Simulation summary

Crystal  Symmetry  System  Functional  Remark  Result
cubic spinel germanium(IV) nitride  -  under 2.5 GPa pressure  hybrid DFT (HSE06)  -  calculated bandgap 3.5 eV
stishovite (SiO2)  P42/mnm  -  DFT (r2SCAN)  doubtful: it includes the strain energy of another functional's geometry  energy relative to the P3121 phase 135.0 meV/atom
Mo2Co  No. 140  -  DFT (PBEsol)  without LO-TO splitting  highest Γ-point phonon frequency 334 1/cm
Ca2SnPb3Te6  No. 5  -  DFT (PBEsol)  doubtful: it relaxed to a cell whose proportions differ from the given one's by over 8%  electron effective mass m* 0.14 m₀
Cs2MgPbS4  No. 121  -  optB86b-vdW  -  E_form -1.0 eV per atom
YTi2N3  No. 139  -  hybrid DFT (HSE06)  -  atomic volume 11 Å^3/atom
Sc4In3N7  No. 160  -  DFT (PBEsol)  -  electron effective mass m* 0.50 m₀
YSc3In2N6  No. 156  (10-10) plane strained biaxially by +1.5%  r2SCAN+D3(BJ)-ATM+SOC  -  elastic strain energy 7.099 meV/atom; mean in-plane stress (negative in compression) 6.034 GPa